Simulation summary

| compound | space group | system | functional | remark | result | observed |
|---|---|---|---|---|---|---|
| rock-salt LaN | Fm-3m | - | GGA-PBEsol | - | volumetric mass density 7.018 g/cc; mean distance to the closest neighbouring atom 2.625 Å; cell length a 5.250 Å; average of the 6 shortest interatomic distances from the La site 2.625 Å | density 6.73 g/cm³, a = 5.295 Å (NaCl type) |
| In2Pb3O6 | I4/mmm, no. 139 | - | SevenNet-l3i5 (machine-learned potential) | - | volume 17 Å³/atom | - |
| full-Heusler Co2CrSi | - | - | GGA-PBEsol | - | magnetic moment per atom 1.0 μ_B/atom | - |
| SnCuAg2 | P-6m2, no. 187 | P = 12 GPa | GGA-PBEsol | - | volume 16 Å³/atom | - |
| PtNiCu3 | R3m | +2% biaxial strain in the (0001) plane | LDA | - | magnetic moment per atom 0.1 μ_B/atom | - |
| trigonal platinum dibismuthide | P31m, no. 157 | -3% (0001) biaxial strain | r²SCAN | doubtful | D(E) averaged from about 0.2 eV below to about 0.2 eV above EF 0.286 states/eV per atom; E_strain 16.20 meV/atom | - |
| Fe | Im-3m | - | WC | - | D(E) averaged from about 0.2 eV below to about 0.2 eV above EF 0.922 states/eV per atom; average Fermi velocity 4.418 10⁵ m/s; degree of spin polarisation around EF 38.61 %; largest local magnetic moment (spin contribution) 2.039 μB | ordered moment 2.2 μB (for Fe, polarized neutron diffraction) |
| CuPt-ordered InGaSb2 | R3m | -0.8% biaxial strain in the (0001) plane | GGA-PBE | - | calculated band gap Eg 0.0 eV | unstrained Ga0.5In0.5Sb (alloy, F-43m): band gap 0.43 eV |
| LaScCO | R3m | - | MACE-MPA-0 (machine-learned potential) | - | ΔEf -1.7 eV atom⁻¹ | - |
| Ge8SSe5Te2 | Pm | - | rev-vdW-DF2 | - | ΔEf -0.2 eV atom⁻¹ | - |
| Al3B5N8 | Pmm2, no. 25 | - | r²SCAN | doubtful | mh* (harmonic average over directions) 1.252 m_0 | - |
| NiAs-type CrAs | P63/mmc | - | GGA-PBEsol | - | D(E) averaged from about 0.2 eV below to about 0.2 eV above EF 0.604 states/eV per atom; average Fermi velocity 3.829 10⁵ m/s; degree of spin polarisation around EF 23.07 %; largest local magnetic moment (spin contribution) 2.216 μB | CrAs (MnP type): ordered moment 1.7 μB (for Cr, double-helix order) |
| Ca2CuO2Cl2 (calcium copper oxychloride) | I4/mmm, no. 139 | - | GGA-PBEsol | - | D(E) averaged from about 0.2 eV below to about 0.2 eV above EF 0.124 states/eV per atom | - |
| HfZrSi2O8 | I-4m2 | +2.4% uniaxial strain along [100] | GGA-PBE | - | calculated band gap Eg 4.6 eV | - |
| SnSi7 | R3, no. 146 | P = 6 GPa | PET-OMat-S (machine-learned potential) | without LO-TO splitting | maximum zone-center phonon frequency (no LO-TO splitting) 501 cm-1 | - |
| NbZr2Sr3O9 | P-3m1, no. 164 | uniaxial strain ∥ [11-20]: +2.25%, transverse dimensions constant | GGA-PBEsol | doubtful | D(E) averaged from about 0.4 eV below to about 0.4 eV above EF 0.198 states/eV per atom | - |